When a WTiO<sub>4</sub>(110) slab [No. 26] (slab thickness = 7.2 Å) is calculated with r²SCAN, the calculated band gap is 0.34 eV. When a (101)-oriented film of Ag<sub>2</sub>Cu<sub>3</sub> (approximately 8 Å thick, with Ir on the outermost Ag sites) is calculated with vdW-DF-cx, the calculated band gap is 0.00 eV. We ran HSE06 on a LiNi<sub>2</sub>Si(110) slab [No. 225] (slab thickness = 7.7 Å) and found that its calculated band gap is 0.00 eV. When a VPd<sub>3</sub>(0001) slab [No. 194] (slab thickness = 8.8 Å) is calculated with HSE06, the calculated band gap is 0.00 eV. When a two-dimensional structure of NiCuS<sub>4</sub> [No. 15] (2-layer slab) is calculated with PBEsol+DMFT, the calculated band gap is 0.00 eV. When CoPdNi<sub>3</sub> [No. 8] is calculated with HSE06, the calculated band gap is 0.00 eV. When bulk NiWO4 (wolframite, P2/c) is measured, the band gap is 2.97 eV. When a NiWO<sub>4</sub>(001) slab [No. 14] (slab thickness = 10.0 Å) is calculated with HSE06, the calculated band gap is 3.29 eV. We ran HSE06 on the (010) surface of RbC [Pnma] (4.7 Å film) and found that its calculated band gap is 3.05 eV. Measurements on bulk Mn3Ge (phase not stated) find a band gap of 0 eV (a metal, no gap). We ran HISS on the (10-11) surface of Mn3Ge [P63/mmc] (12.0 Å film) and found that its calculated band gap is 0.00 eV. We ran PBEsol+D3 on a CuHg<sub>2</sub>InSe<sub>4</sub>(010) slab [No. 8] (slab thickness = 6.3 Å) and found that its calculated band gap is 0.75 eV. When a Rb<sub>3</sub>RhH<sub>6</sub>(110) slab [No. 225] (slab thickness = 6.1 Å) is calculated with r2SCAN+rVV10, the calculated band gap is 2.27 eV. When a two-dimensional structure of NaTaOCl<sub>4</sub> [No. 12] (2-layer slab) is calculated with rev-vdW-DF2 (remark: doubtful: the cells may differ in a second way, such as a distortion that only some of them made, so their differences needn't come from the stated change), the calculated band gap is 3.03 eV. When a CaTiF<sub>6</sub>(110) slab [No. 225] (slab thickness = 11.6 Å) is calculated with HSE06, the calculated band gap is 5.97 eV. Measurements on bulk SrSnO3 (orthorhombic, Pnma) find an optical gap of 3.88 eV (powder, UV-Vis reflectance). We ran r²SCAN on a SrSnO<sub>3</sub>(110) slab [No. 63] (slab thickness = 12.2 Å) and found that its calculated band gap is 2.44 eV. We ran HSEsol on a Sc<sub>3</sub>GaO(10-10) slab [No. 194] (slab thickness = 21.0 Å) and found that its calculated band gap is 0.00 eV. We ran PBEsol on the (110) surface of Hf5RuRh4 [P4/mmm] (7.0 Å film) and found that its calculated band gap is 0.00 eV.